Calculated properties

compound, symmetry, case, theory, remark, result
alpha-Al₂O₃, -, "Mg–Hf complex (Mg_Al–Hf_Al), ground-state configuration in each charge state", HSE06, the supercell may bias an open shell's anisotropy; not checked against measurements, "ΔE_form at ε_vol = -1.5% (hydrostatic), q = +1, EF at VBM 372 meV; ΔE_form at ε_vol = +1.5% (hydrostatic), q = +1, EF at VBM -364 meV; change in defect formation energy at -2% biaxial strain in the (001) plane for charge state +1, with the Fermi level at the VBM 912 meV; change in defect formation energy at +2% biaxial strain in the (001) plane for charge state +1, with the Fermi level at the VBM -688 meV; formation enthalpy change of the defect in charge state +1 with uniaxial loading along [100] to -1% strain, preferred orientation, Fermi energy at the valence-band edge 148 meV; formation enthalpy change of the defect in charge state +1 with uniaxial loading along [100] to +1% strain, preferred orientation, Fermi energy at the valence-band edge -139 meV"
α-GaN, -, "Be–Mg complex (Beᵢ–Mg_Ga), ground-state configuration in each charge state", HSE06, not checked against measurements, "ΔE_form at ε_vol = -1.5% (hydrostatic), q = +1, EF at VBM 139 meV; ΔE_form at ε_vol = +1.5% (hydrostatic), q = +1, EF at VBM -137 meV; change in defect formation energy at -2% biaxial strain in the (001) plane for charge state +1, with the Fermi level at the VBM 209 meV; change in defect formation energy at +2% biaxial strain in the (001) plane for charge state +1, with the Fermi level at the VBM -87 meV; formation enthalpy change of the defect in charge state +1 with uniaxial loading along [100] to -1% strain, preferred orientation, Fermi energy at the valence-band edge 56 meV; formation enthalpy change of the defect in charge state +1 with uniaxial loading along [100] to +1% strain, preferred orientation, Fermi energy at the valence-band edge -10 meV"
4H-CSi, -, "Be–B complex (Be_Si–B_C), ground-state configuration in each charge state", HSE06, the pair may not be bound; not checked against measurements, "ΔE_form at ε_vol = -1.5% (hydrostatic), q = -3, EF at VBM 102 meV; ΔE_form at ε_vol = +1.5% (hydrostatic), q = -3, EF at VBM -107 meV; change in defect formation energy at +2% biaxial strain in the (001) plane for charge state -3, with the Fermi level at the VBM -568 meV; formation enthalpy change of the defect in charge state -3 with uniaxial loading along [100] to -1% strain, preferred orientation, Fermi energy at the valence-band edge -155 meV; formation enthalpy change of the defect in charge state -3 with uniaxial loading along [100] to +1% strain, preferred orientation, Fermi energy at the valence-band edge -166 meV"
ordered Hf₀.₅Zr₀.₅O₂, No. 7, "H–Ta complex (Hᵢ–Ta_Hf), ordered alloy, lowest-energy configuration for each charge state", HSE06, not checked against measurements, "ΔE_form at ε_vol = -1.5% (hydrostatic), q = -2, EF at VBM 83 meV; ΔE_form at ε_vol = +1.5% (hydrostatic), q = -2, EF at VBM -78 meV; change in defect formation energy at -2% biaxial strain in the (001) plane for charge state -2, with the Fermi level at the VBM -36 meV; change in defect formation energy at +2% biaxial strain in the (001) plane for charge state -2, with the Fermi level at the VBM -74 meV; ΔEf (q = -2, EF = E_VBM) at -1% strain under uniaxial stress along [100] -51 meV; ΔEf (q = -2, EF = E_VBM) at +1% strain under uniaxial stress along [100] 36 meV"